First-principles data

TM predicts that trigonal In$_3$AlNAs$_3$ (P3m1, No. 156) (+2.4% biaxial strain in the (0001) plane, other dimensions held) has a calculated E$_g$ of 0.00 eV.